First-principles data

| formula | space group | method | result |
|---|---|---|---|
| Y₂Rh₃Ir₂B₄ | Fmmm, orthorhombic | DFT-r2SCAN | elastic constant (C11) 436 GPa; elastic constant (C12) 109 GPa; elastic constant (C13) 115 GPa; elastic constant (C22) 302 GPa; elastic constant (C23) 155 GPa; elastic constant (C33) 415 GPa |
| MgNi₂TeO₆ | P2₁/c, monoclinic | r2SCAN+U | elastic constant (C44) 89.7 GPa; elastic constant (C55) 92.0 GPa; elastic constant (C66) 88.4 GPa; elastic constant (C15) 3.4 GPa; elastic constant (C25) 9.6 GPa; elastic constant (C35) 0.2 GPa |
| C₁₂H₂₂CaO₁₄ (calcium D-gluconate) | C2, monoclinic | r2SCAN+rVV10 | elastic constant (C11) 57.6 GPa; elastic constant (C12) 7.6 GPa; elastic constant (C13) 19.3 GPa; elastic constant (C22) 59.0 GPa; elastic constant (C23) 13.7 GPa; elastic constant (C33) 44.4 GPa |
| orthorhombic Cu₃AsS₄ | - | DFT-r2SCAN | elastic constant (C44) 31.3 GPa; elastic constant (C55) 31.5 GPa; elastic constant (C66) 34.6 GPa |
| Ca₃Rh₂Ga₄ | C2/m, monoclinic | DFT-r2SCAN | elastic constant (C46) -0.3 GPa |
| C₄H₁₀N₄Na₂O₇ | P1̄, triclinic | r2SCAN+rVV10 | elastic constant (C11) 36.8 GPa; elastic constant (C12) 17.6 GPa; elastic constant (C13) 14.4 GPa; elastic constant (C22) 30.3 GPa; elastic constant (C23) 20.0 GPa; elastic constant (C33) 34.8 GPa |
| Eu₃GaO₆ | Cmc2₁, orthorhombic | DFT-r2SCAN | elastic constant (C11) 218 GPa; elastic constant (C12) 73.8 GPa; elastic constant (C13) 90.0 GPa; elastic constant (C22) 217 GPa; elastic constant (C23) 89.0 GPa; elastic constant (C33) 269 GPa |
| Mg₅Pt₆Sn | Cmmm, orthorhombic | DFT-r2SCAN | elastic constant (C11) 222 GPa; elastic constant (C12) 104 GPa; elastic constant (C13) 113 GPa; elastic constant (C22) 222 GPa; elastic constant (C23) 114 GPa; elastic constant (C33) 195 GPa |